[SevenNet-0 (machine-learned potential)] PtPd₃Si₈ (Pm3̄m): G_Hill = 19.48 GPa, Hill Young's modulus EH = 55.46 GPa, second-order elastic constant C11 = 159.0 GPa, second-order elastic constant C12 = 102.0 GPa, second-order elastic constant C44 = 15.04 GPa, VRH Poisson's ratio = 0.424
[LDA] ZrGe₂O₆ (P3̄1m): G_Hill = 125.5 GPa, Hill Young's modulus EH = 321.6 GPa, second-order elastic constant C11 = 431.3 GPa, second-order elastic constant C12 = 181.9 GPa, second-order elastic constant C13 = 169.5 GPa
[PET-OMAD-S (machine-learned potential)] CuAu-ordered copper indium sulfide: G_Hill = 23.48 GPa, Hill Young's modulus EH = 63.62 GPa, second-order elastic constant C11 = 118.3 GPa, second-order elastic constant C12 = 39.96 GPa, second-order elastic constant C13 = 62.59 GPa, second-order elastic constant C33 = 89.72 GPa
[rVV10] HgTi₂Cl₄ (C2/m): G_Hill = 10.28 GPa, Hill Young's modulus EH = 26.54 GPa, VRH Poisson's ratio = 0.291, aggregate compressional wave velocity VP = 2.890 km s⁻¹, aggregate shear-wave velocity VS = 1.570 km s⁻¹
[PET-OMAD-S (machine-learned potential)] Ir₃W (Pm3̄m): G_Hill = 211.4 GPa, Hill Young's modulus EH = 526.1 GPa, second-order elastic constant C11 = 567.8 GPa, second-order elastic constant C12 = 231.0 GPa, second-order elastic constant C44 = 246.1 GPa, VRH Poisson's ratio = 0.245
[rVV10] SnBr₂I₂ (C2/c): G_Hill = 5.23 GPa, Hill Young's modulus EH = 13.51 GPa, VRH Poisson's ratio = 0.292
[SevenNet-l3i5+D3(BJ) (machine-learned potential)] IrSF (P3m1): G_Hill = 14.09 GPa, Hill Young's modulus EH = 38.84 GPa, second-order elastic constant C11 = 131.2 GPa, second-order elastic constant C12 = 90.40 GPa, second-order elastic constant C13 = 24.91 GPa, second-order elastic constant C33 = 44.55 GPa
[PET-MAD-S 1.6 (machine-learned potential)] In₂ZnCu₃Hf₃Mg₃ (Imm2): G_Hill = 40.08 GPa, Hill Young's modulus EH = 104.9 GPa, Γ-point frequency of the computational cell's topmost phonon branch = 283.4 cm⁻¹, alloy formation enthalpy from the F4̄3m parent compounds MgHfCuZn and MgHfCuIn = -5.465 meV/atom, VRH Poisson's ratio = 0.308, aggregate compressional wave velocity VP = 4.111 km s⁻¹